Computed values

With DFT-r2SCAN, we obtain for Ta5VMn4 in P4/mmm a nearest neighbours (Ta–Mn) of 2.64 Å and a nearest neighbours (Ta–V) of 2.72 Å.
With DFT-r2SCAN, we obtain for Sr2Zn5Sn3 in P4mm a nearest neighbours (Zn–Zn) of 2.58 Å, a nearest neighbours (Zn–Sn) of 2.69 Å and a nearest neighbours (Sr–Sn) of 3.44 Å.
Calculations on monoclinic intermetallic Sr4Ca3Pt2 in C2/m, #12 with DFT-r2SCAN yield a nearest neighbours (Ca–Pt) of 2.89 Å and a nearest neighbours (Sr–Pt) of 3.10 Å.
With DFT-r2SCAN, we obtain for monoclinic intermetallic Mg3Au6In in P21/m, #11 a nearest neighbours (Mg–Au) of 2.75 Å, a nearest neighbours (Au–In) of 2.78 Å and a nearest neighbours (Au–Au) of 2.82 Å.
Calculations on tetragonal Zr2ON2 in I4/mmm, #139 with DFT-r2SCAN yield a nearest neighbours (Zr–O) of 1.96 Å and a nearest neighbours (Zr–N) of 2.16 Å.
With r2SCAN+rVV10, we obtain for monoclinic sodium thallium mercury chloride NaTlHgCl4 in P21/m, #11 a nearest neighbours (Hg–Cl) of 2.47 Å, a nearest neighbours (Na–Cl) of 2.75 Å and a nearest neighbours (Tl–Cl) of 3.02 Å.
Calculations on orthorhombic BaBr2 in Pnma, #62 with r2SCAN+rVV10 yield a nearest neighbours (Ba–Br) of 3.21 Å.
With r2SCAN+U, we obtain for monoclinic iron vanadium oxide Fe2V2O7 in C2/m, #12 a nearest neighbours (V–O) of 1.71 Å and a nearest neighbours (Fe–O) of 2.09 Å.